formula, space group, method, remark, result, expt.
Pb(IO3)2, No. 15, DFT (PBE), -, enthalpy of formation -0.54 eV atom⁻¹, Pb(IO3)2 (phase not stated): formation enthalpy = -118.4 kcal/mol (298 K)
Pd3Pt4Cu4, No. 166, DFT (r2SCAN), the magnetic order is undecided, maximum magnetic moment on an individual atom 0.39 μB; magnetisation μ0M 0.06 T; magnitude of the spin polarization at the Fermi level 22 %; magnetic energy difference ΔE = E_other − EFM (lowest-energy other order) -0.5 meV per magnetic atom, -
Cs2Mn3S4, No. 72, DFT (r2SCAN), -, maximum magnetic moment on an individual atom 4.13 μB; magnetisation μ0M 0.00 T; magnetic energy difference ΔE = E_other − EFM (lowest-energy other order) -273 meV per magnetic atom, -
AlP, No. 223, DFT (r2SCAN), -, average volume per atom 25.3 Å³/atom, -